{"formula": "a CuInP2S6-type monolayer of CuScP2Se6", "case": "uniform polarization reversal at fixed lattice, starting with the dipole pointing up, s is the path length over all atoms", "xc": "r2SCAN+rVV10", "remark": "not checked against measurements", "energy relative to the start at s = 0.28 Å [meV per 10-atom cell]": 13.8, "energy relative to the start at s = 0.63 Å [meV per 10-atom cell]": 36.7, "energy relative to the start at s = 0.92 Å [meV per 10-atom cell]": 17.6, "energy relative to the start at s = 1.3 Å [meV per 10-atom cell]": -28.7, "energy relative to the start at s = 1.68 Å [meV per 10-atom cell]": -36.3}